DFT results

crystal & symmetry & case & method & result \\
\hline
La$_2$O$_2$Se & I4/mmm, no. 139 & under biaxial strain of +1% in the (001) plane & PET-OMat-S (machine-learned potential) & strain-induced change in total energy 1.910 meV per atom; mean biaxial stress (tension positive) 1.500 GPa \\
Cs$_2$GeF$_2$Cl$_4$ & I4/mmm, no. 139 & under biaxial strain of +1% in the (001) plane & SevenNet-l3i5 (machine-learned potential) & strain-induced change in total energy 0.157 meV per atom; mean biaxial stress (tension positive) 0.082 GPa \\
Li2MgHgF6 & R3 & +3% uniaxial strain along [0001], other dimensions held & PBEsol & strain-induced change in total energy 2.138 meV per atom; tension-positive uniaxial stress 1.957 GPa \\
wurtzite BeO & P6$_3$mc, no. 186 & under biaxial strain of +0.75% in the (11$\bar{2}$0) plane & Tersoff (force field) & strain-induced change in total energy 1.328 meV per atom; mean biaxial stress (tension positive) 3.793 GPa \\
sinoite (Si$_2$N$_2$O) & - & (001)-plane biaxial strain: +4.5%, cell clamped out of plane & PBEsol & strain-induced change in total energy 57.51 meV per atom; mean biaxial stress (tension positive) 16.85 GPa \\
Ba$_2$SeH$_2$ & I4/mmm, no. 139 & under biaxial strain of -0.5% in the (100) plane & r2SCAN+D3(BJ) & strain-induced change in total energy 0.324 meV per atom; mean biaxial stress (tension positive) -0.437 GPa \\
cinnabar (HgS) & P3221 & +0.75% shear strain between [0001] and [1-100] & LDA & strain-induced change in total energy 0.121 meV per atom; shear stress 0.250 GPa \\
Na$_3$MoO$_3$F$_3$ & R3, no. 146 & under biaxial strain of -4.5% in the (0001) plane & PET-OMat-S (machine-learned potential) & strain-induced change in total energy 16.71 meV per atom; mean biaxial stress (tension positive) -4.899 GPa \\
NaYO$_2$ & P6$_3$/mmc, no. 194 & +2% strain along the [11$\bar{2}$0] axis, no transverse cell relaxation & BLYP & strain-induced change in total energy 3.405 meV per atom; tension-positive uniaxial stress 3.862 GPa \\
Sr$_2$RuH$_6$ & Fm$\bar{3}$m, no. 225 & under biaxial strain of +1% in the (001) plane & LDA & strain-induced change in total energy 0.776 meV per atom; mean biaxial stress (tension positive) 1.240 GPa \\
Li$_2$Tl$_2$STe$_3$ & C2, no. 5 & (001)-plane biaxial strain: +1%, cell clamped out of plane & PBEsol & strain-induced change in total energy 1.167 meV per atom; mean biaxial stress (tension positive) 0.602 GPa \\
Zn$_2$SnGeN$_4$ & I$\bar{4}$, no. 82 & [001] axis strained uniaxially by -0.5% & r2SCAN & strain-induced change in total energy 0.127 meV per atom; tension-positive uniaxial stress -0.653 GPa \\
TiO$_2$-II & Pbcn, no. 60 & under +3.6% shear between [001] and [100] & mBEEF & strain-induced change in total energy 5.884 meV per atom; shear stress 5.016 GPa \\
Be$_3$HgTe$_4$ & P$\bar{4}$3m, no. 215 & under biaxial strain of -3% in the (110) plane & PET-OMAD-S (machine-learned potential) & strain-induced change in total energy 14.11 meV per atom; mean biaxial stress (tension positive) -3.042 GPa \\
Zn2Si2PAs3 & C2 & +3% biaxial strain in the (001) plane, other dimensions held & PET-OMat-S (machine-learned potential) & strain-induced change in total energy 19.12 meV per atom; mean biaxial stress (tension positive) 4.452 GPa \\
Li$_3$N & Pm$\bar{3}$m, no. 221 & [001] axis strained uniaxially by -1% & BEEF-vdW & strain-induced change in total energy 0.663 meV per atom; tension-positive uniaxial stress -1.245 GPa \\